DFT results

Crystal	Space group	Case	lab value	Theory	Remark	Electron affinity [eV]
PbZrS3	Pnma	(010) face, slab thickness = 3.7 Å	-	PBEsol	-	4.1
SiGe	Imm2	(100) surface, 7.9 Å film, hydrogen-capped	-	HSE06@PBE	-	3.1
chalcopyrite AgInS2	I-42d	(110) face, slab thickness = 4.2 Å	-	r²SCAN	-	4.0
cubic GeTe	Fm-3m	(100) surface, 6.0 Å film	GeTe (R3m): electron affinity = 4.2 eV (2e+20 carriers per cm³, from Al-Al2O3-GeTe junction, tunnelling)	PBE	doubtful: the cells may differ in a second way, such as a distortion that only some of them made, so their differences needn't come from the stated change	3.4
In3P2As	P3m1	(11-20) surface, 6.3 Å film	-	PBEsol	-	4.6
CsO3Cl	Pmn21	(100) surface, 9.8 Å film	-	PBE	-	1.1
α-PbO2-type GeO2	-	(100) face, slab thickness = 4.3 Å	-	PBE	-	5.8
SnSb2S2Te2	R-3m	(10-11) face, slab thickness = 10.6 Å	-	r²SCAN	-	4.4